Calculated properties

We ran rMS-RPBEl on In3AlN3Sb (space group P3m1) and found that its formation energy from the elements is 0.20 eV/atom.

We ran HSE on TiSi5C6 (space group P3m1) (remark: doubtful: it includes the strain energy of another functional's geometry) and found that its formation energy from the elements is -0.25 eV/atom.

We ran r²SCAN on ZnCoRuHf (space group F-43m) and found that its formation energy from the elements is -0.27 eV/atom.

We ran DFT-LDA on AgZn2AlSe2S2 (space group Fmm2) and found that its formation energy from the elements is -0.70 eV/atom.

We ran DFT-LDA on GaAlN2 (space group Pmn21) and found that its formation energy from the elements is -1.29 eV/atom.

We ran revTPSS on CrNa$_3$H$_6$ (space group R-3) (remark: doubtful: it includes the strain energy of another functional's geometry) and found that its formation energy from the elements is -0.18 eV/atom.

We ran vdW-DF-cx on In$_2$Se$_5$ (space group I4/m) and found that its formation energy from the elements is -0.32 eV/atom.

When Ba$_2$C$_2$Te (space group C2/m) is calculated with MACE-MPA-0 (machine-learned potential) (remark: doubtful: it relaxed to a cell whose proportions differ from the given one's by over 8%), the formation energy from the elements is -0.70 eV/atom.

When HfAs$_2$O$_6$F$_2$ (space group P-3m1) is calculated with rVV10, the formation energy from the elements is -2.10 eV/atom.

We ran r²SCAN on Rh4Zn3Al (space group I4/mmm) and found that its formation energy from the elements is -0.65 eV/atom.

When Nb$_3$HfN$_4$ (space group Pmm2) is calculated with r²SCAN, the formation energy from the elements is -1.43 eV/atom.

When ZnCd$_2$MgS$_4$ (space group Pmm2) is calculated with GGA-PBEsol, the formation energy from the elements is -0.88 eV/atom.

We ran rVV10 on AlIn$_3$As$_3$Sb (space group R3m) (remark: doubtful: it includes the strain energy of another functional's geometry) and found that its formation energy from the elements is -0.16 eV/atom.

We ran DFT-LDA on YAuSn (space group P63mc) and found that its formation energy from the elements is -0.91 eV/atom.

When GaIr$_3$V$_2$ (space group P4/mmm) is calculated with r²SCAN+SOC, the formation energy from the elements is -0.53 eV/atom.

When Zn$_3$AuCu$_2$ (space group P4/mmm) is calculated with HSE, the formation energy from the elements is -0.16 eV/atom.

We ran mBEEF on ZnSnO3 (space group C2/m) (remark: doubtful: it includes the strain energy of another functional's geometry) and found that its formation energy from the elements is -1.72 eV/atom.

When SrSF$_6$ (space group C2) is calculated with DFT-LDA (remark: doubtful: it includes the strain energy of another functional's geometry), the formation energy from the elements is -2.64 eV/atom.

When Mg2Zn2Se3Te (space group Cm) is calculated with r²SCAN, the formation energy from the elements is -0.90 eV/atom.

When SrAg2Se2 (space group P-3m1) is calculated with PET-OMAD-S (machine-learned potential), the formation energy from the elements is -0.86 eV/atom.

We ran r²SCAN+SOC on Hg$_3$CdS$_3$Te (space group R3m) and found that its formation energy from the elements is -0.35 eV/atom.

When strontium nitride (space group C2/m) is calculated with GGA-PBEsol, the formation energy from the elements is -0.57 eV/atom. Experiment gives Sr3N2 (phase not stated) a formation enthalpy of -92 kcal/mol (298 K).

We ran r²SCAN+D3(BJ) on AlZr$_6$N (space group R-3) and found that its formation energy from the elements is -0.61 eV/atom.

When Al$_2$AgCuO$_4$ (space group P-3m1) (periodic 2/2 multilayer) is calculated with GGA-PBEsol, the formation energy from the elements is -2.11 eV/atom.